Calculated properties

Task: estimate the r2SCAN+D4 result for Bi2GeSe4 [R-3m].
Answer: formation energy -0.35 eV/atom

Q: What does r2SCAN+rVV10 give for monoclinic AuSn2SiAs3 [Pc]?
A: The formation energy is -0.05 eV/atom.

Task: estimate the r²SCAN result for LuCr4Si2 [Pnnm].
Answer: formation energy -0.32 eV/atom

Q: What does r2SCAN+rVV10 give for VOSe [P21/m]?
A: The formation energy is -1.67 eV/atom.

Q: What does r²SCAN give for trigonal Na9Li4Fe3Zr3Ti5O27 [P3]?
A: The formation energy is -2.63 eV/atom.

Task: estimate the r²SCAN result for rhombohedral ScZr3O3N3 [R-3].
Answer: formation energy -2.73 eV/atom

Q: What does r2SCAN+rVV10 give for LaSc2NbS6 [P21/c]?
A: The formation energy is -2.04 eV/atom.

Q: What does r²SCAN give for cubic Ca2CrH6 [Fm-3m]?
A: The formation energy is -0.47 eV/atom.